Computed values

Within HSE06@PBE, the (010) surface of SnSi2 (Imm2) (6.1 Å film, hydrogen-capped) is found to have a theoretical smallest direct gap of 1.711 eV.